DFT results

We ran transition-state theory on r2SCAN+rVV10 on the reaction Ru(dmbd)(CO)3 → Ru(dmbd)(CO)2* + CO* (Ru(dmbd)(CO)3 = tricarbonyl(2,3-dimethylbutadiene)ruthenium) at a full inhibitor layer of 3-hexyne (bound by hexyne → C6H9* + ½ H2; 2.7 per nm²), less one molecule per cell, on pristine Cu(111) (1.48 nm² cell, gas at 10 Pa) (remark: not checked against measurements; from a constrained structure, not a true saddle; the inhibitors move aside, over an unknown barrier; the top may be a constrained point on the way into the layer; with estimated vibrations) and found that its Arrhenius activation energy at 250 °C, relative to the adsorbed state is 1.00 eV, its log10 of the frequency factor for reaction of the adsorbed molecule in s⁻¹ at 250 °C is 12.1, its common logarithm of the forward reaction rate coefficient (per second, from the adsorbed state) at 250 °C is 2.5, its log10 of the reverse rate constant in s⁻¹ at 250 °C is 4.3 and its lg(rf / s⁻¹) per site, reverse reaction excluded, T = 250 °C is -4.4.
We ran B2GP-PLYP-D3(BJ)//ωB97X-D3(BJ) on dissociative ionization of gaseous GeFI3 into GeFI2 + I⁺ + 2 e⁻ by electron impact (remark: not checked against measurements) and found that its Eth (thermochemical, 0 K) is 12.71 eV.
We ran DFT (PBEsol) on planar-constrained hexagonal h-Al0.67Sc0.33N with 33.3% of the cations replaced by Ga (stress-free, one quasi-random Sc16Al16Ga16N48 cell) (remark: not checked against measurements) and found that its energy relative to the wurtzite-type (B4) structure is 121.6 meV per formula unit.
We ran r2SCAN+rVV10 on the reaction Mo(CO)5* + H2 → Mo(CO)5(H2) (which leaves the surface) on AlN(0001), with NH2 on three in four of the top Al atoms and NH3 on the rest, carrying the product of Mo(CO)6 → Mo(CO)5* + CO (1.00 nm² cell) (remark: the polar slab has an unscreened field) and found that its Bader charge on the reacting N atom in the transition state is -1.53 e and its Bader charge on the reacting Mo atom in the transition state is 1.38 e.
We ran ωB97M(2)//PBE0-D3(BJ) on the gas-phase reaction LaF → La + F (remark: not checked against measurements; spin-orbit coupling is treated only roughly; a ground state's spin is unsure) and found that its bond dissociation enthalpy at 298 K is 651.5 kJ/mol.
We ran PBEsol (partly with r2SCAN force constants) + T-matrix and Boltzmann transport on Li(i) in rhombohedral ZnInGaO4 (IGZO) (R3m, #160) (ordered model, charge +1, no free-carrier scattering, 1e20 defects/cm³) (remark: the same calculation in r2SCAN missed its lab check on dopants that give free carriers; the defect's scattering is probably a little low; the real, disordered material conducts heat much less well) and found that its average inverse relaxation time for phonon-defect scattering at 0.5 THz (force-constant change ΔK only) is 0.013 ns⁻¹, its average inverse relaxation time for phonon-defect scattering at 1 THz (force-constant change ΔK only) is 0.20 ns⁻¹, its average inverse relaxation time for phonon-defect scattering at 1.5 THz (force-constant change ΔK only) is 1.2 ns⁻¹, its average inverse relaxation time for phonon-defect scattering at 2 THz (force-constant change ΔK only) is 4.5 ns⁻¹, its average inverse relaxation time for phonon-defect scattering at 3 THz (force-constant change ΔK only) is 50 ns⁻¹ and its average inverse relaxation time for phonon-defect scattering at 4 THz (force-constant change ΔK only) is 53 ns⁻¹.
When an O atom (bonded to 3 In and 1 Zn; 3.91 Å from the defect) at interstitial H (charge -1; as H on metal; nearest metals Zn at 1.7 Å, In at 1.8 Å, Zn at 3.0 Å, In at 3.2 Å and In at 3.3 Å) in non-crystalline In-Zn oxide of metal composition In:Zn = 2:1 is calculated with r2SCAN meta-GGA (remark: not checked against measurements; a learned potential made the glass; usually not the lowest form at this charge; without the cell's charged background, about 0.2 eV higher per unit of positive charge; with the core hole its sign may differ), the initial-state O 1s core-level shift (CLS) from the mean O binding energy in the defect-free film is 0.69 eV and the initial-state ΔBE(O 1s) vs. the same atom without the defect is 0.14 eV.
We ran r2SCAN+rVV10 on one CH4 molecule in BPSG with an atomic ratio B:P:Si = 3:2:14 (modeled as Si28B6P4O75) (at one cell's lowest site, centred 2.93 Å from the nearest atom of the undisturbed glass, closest contact H to O 2.55 Å, at rest) (remark: the glass is a bond-switching model) and found that its 7th highest harmonic frequency of the guest (host atoms fixed) is 1320 cm^-1, its 8th highest harmonic frequency of the guest (host atoms fixed) is 1320 cm^-1, its 9th highest harmonic frequency of the guest (host atoms fixed) is 1310 cm^-1, its 10th highest harmonic frequency of the guest (host atoms fixed) is 250 cm^-1, its 11th highest harmonic frequency of the guest (host atoms fixed) is 210 cm^-1 and its 12th highest harmonic frequency of the guest (host atoms fixed) is 150 cm^-1.
We ran r2SCAN on HSE06 geometries on Mg(In) in bixbyite diindium trioxide (Ia-3, #206) (charge 0, spin 1/2, on the In site with 6 O at a mean 2.19 Å, about C2 symmetry, nucleus: In with 6 O at 2.17 to 2.23 Å, 4.74 Å from the atom with the most spin, mean of 2 alike) (remark: a lower, rearranged state exists; the isotropic part lacks core polarization) and found that its A_iso(¹¹⁵In) is -11.1 MHz and its ¹¹⁵In anisotropic HF coupling A_aniso (A∥ = A_iso + 2A_aniso) is 0.33 MHz.
When Ce on Sn's site in rutile SnO2 (P42/mnm) is calculated with r2SCAN meta-GGA, the nearest-neighbor Ce-O distance (charge state 0) is 2.19 Å and the displacement of Ce from the lattice site in charge state 0 is 0.00 Å.
We ran r2SCAN + a Boltzmann size-effect model on L10 ZnPd (P4/mmm, #123) (averaged over orientations, single crystal with fully diffuse surfaces) (remark: not checked against measurements; its bulk resistivity comes from a calculation that missed its lab check) and found that its resistivity at 295 K for a film thickness of 5 nm is 15.3 μΩ-cm, its resistivity at 295 K for a film thickness of 10 nm is 10.1 μΩ-cm, its resistivity at 295 K for a film thickness of 20 nm is 7.19 μΩ-cm and its resistivity at 295 K for a film thickness of 50 nm is 5.30 μΩ-cm.
When a free-standing (011) film of 8 cation layers cut from polar orthorhombic (Pca21) HfO2 (polar axis c, with 2 × (F⁻ added on the positive face and O replaced by F on the negative face) per 37 Å² cell) is calculated with one-shot HSE06 on r2SCAN+rVV10 orbitals and geometries (remark: not checked against measurements), the energy of the parent bulk crystal relative to the bulk monoclinic (P21/c) phase is 71.9 meV per cation.
When an H atom (neighbours Zn at 1.64 Å (which has 3 O), Zn at 1.84 Å (4 O); nearest O at 2.31 and 2.56 Å) at an O vacancy holding one H (charge 0; as H on metal; the missing O was bonded to 1 In, 1 Ga and 2 Zn; nearest metals In at 2.0 Å, In at 2.0 Å, Zn at 2.1 Å, Ga at 2.6 Å and Zn at 3.3 Å) in a-InGaZnO (In:Ga:Zn = 1:1:2) is calculated with HSE06 on r2SCAN geometries (remark: a learned potential made the glass; it may ionize in a larger cell; this form is never the stable one in HSE06), the s-orbital spin population in the atom's PAW sphere is 0.003 electrons.
When one oxygen atom captured by a single vacancy in hexagonal Os (osmium) (P63/mmc, #194) (vacancies in equilibrium, under 1 bar each of H2O and H2, if no compound forms) is calculated with r2SCAN+rVV10 on rescaled r2SCAN geometries (remark: not checked against measurements), the log10 of the oxygen solubility (atoms per host atom) at 100 °C is -65.0, the log10 of the oxygen solubility (atoms per host atom) at 400 °C is -36.9 and the log10 of the oxygen solubility (atoms per host atom) at 800 °C is -23.7.
We ran r2SCAN+rVV10 on the reaction C5H13O3Si* + H* → C5H14O3Si at a full inhibitor layer of trimethoxy(propyl)silane (bound by Si(nPr)(OMe)3 + H* → SiC5H13O2* + CH4O; 2.8 per nm²) on OH-terminated amorphous SiO2 (4.1 OH nm⁻²) (1.45 nm² cell) (remark: this method missed its lab check on layers' densities and losses; a higher saddle may lie on the way; one patch of a glass that a learned potential made; the slab has a lower form) and found that its activation energy barrier is 3.66 eV.
We ran RPBE on r2SCAN geometries on diffusion of interstitial iron in cubic TiN (titanium(III) nitride) (Fm-3m, #225) (remark: not checked against measurements) and found that its migration energy for three-dimensional diffusion is 0.69 eV and its transition-state solution energy of Fe, highest saddle, vs. elemental bulk Fe is 6.96 eV.
When tBuOH adsorbed on bare Ru(0001) (coverage 0.99 per nm², intact) is calculated with r2SCAN+rVV10 (remark: this method missed its lab check), the E_slab+ads − E_slab − E_ads,free is -1.10 eV.
When oxygen-assisted activation H2* + O* → OH* + H* on Mo(110) precovered with 10.7 O per nm² (1.12 nm² cell) is calculated with r2SCAN+rVV10//rev-vdW-DF2 (remark: the same calculation in rev-vdW-DF2 missed its lab check on clean surfaces' barriers; the layer rearranges into a lower form than its reference; the layer has a lower arrangement that the search missed; the layer rearranges into a higher form than its reference, and a lower one may exist), the reverse activation barrier from the separately adsorbed products is 1.66 eV.
We ran transition-state theory on r2SCAN+rVV10 on the reaction AsH2* + H* → AsH* + H2(g) (elimination from an adsorbed fragment; the group's H leaves with the other site's H) at two bonded surface atoms (Si-AsH2 and Si-H) on Si(110) (rest of the surface covered with H) (1.25 nm² cell) (remark: not checked against measurements; a spin crossing wasn't calculated) and found that its log₁₀[k(400 °C)/s⁻¹] for the barrier-crossing step is -1.1, its log₁₀[k(600 °C)/s⁻¹] for the barrier-crossing step is 2.4, its log₁₀[k(800 °C)/s⁻¹] for the barrier-crossing step is 4.6 and its log₁₀[k(1000 °C)/s⁻¹] for the barrier-crossing step is 6.1.
We ran r2SCAN+rVV10 on the reaction MoCl5 → MoCl4* + Cl* at a full inhibitor layer of aniline (bound by aniline → C6H6N* + H*; 2.7 per nm²) on unpassivated (010)-oriented NiSi (Pnma axes, with b the smallest lattice constant) (1.13 nm² cell) (remark: an unconfirmed saddle; the slab has a lower form) and found that its reacting Mo–Cl bond distance at the saddle point is 2.48 Å, its reacting Mo–Si bond distance at the saddle point is 2.73 Å and its reacting Cl–Si bond distance at the saddle point is 2.72 Å.
When WF6/Ir(111), clean surface (coverage 0.98 per nm², intact) is calculated with r2SCAN+rVV10, the deformation energy of the surface is 0.00 eV, the molecular deformation energy on adsorption is 0.01 eV, the interaction energy of adsorbate and substrate frozen in their adsorbed geometries is -0.46 eV and the ΔEc,nl on adsorption (nonlocal dispersion term) is -0.34 eV.
When the manganese–lanthanum neutral-atom pair in isolation (lowest electronic state found, relative to the separate atoms) is calculated with scalar-relativistic PBE0 (remark: not checked against measurements), the potential energy of interaction with the atoms 1.3 Å apart is 30.46 eV, the potential energy of interaction with the atoms 1.4 Å apart is 18.05 eV, the potential energy of interaction with the atoms 1.5 Å apart is 10.40 eV, the potential energy of interaction with the atoms 1.6 Å apart is 5.592 eV, the potential energy of interaction with the atoms 1.8 Å apart is 1.166 eV and the potential energy of interaction with the atoms 2 Å apart is -0.274 eV.
We ran PBEsol on r2SCAN geometries on the γ-line for a rigid shift of 1/6[11-2] on the (111) plane of cubic GaNi3 (Pm-3m, #221) (between atomic planes 2.04 Å apart) (remark: not checked against measurements) and found that its γ_usf with in-plane atomic positions held fixed and relaxation along the plane normal is 234 mJ/m² and its generalized stacking fault energy (GSFE) at the end of the slip path, relaxed only normal to the fault plane is 184 mJ/m².
When one carbon atom captured by a single vacancy in cubic Pt (platinum) (Fm-3m, #225) (C next to 5 Pt, including the vacancy's formation, C taken from diamond) is calculated with r2SCAN+rVV10 on rescaled r2SCAN geometries (remark: not checked against measurements; run without spin, though r2SCAN would give the crystal moments), the E_sol (no ZPE) is 2.25 eV.